Simulation summary

| Compound | Space group | Case | Theory | Specific surface energy [J/m²] |
|---|---|---|---|---|
| SrNi5P2 | Immm | (100) surface | DFT-r2SCAN | 1.31 |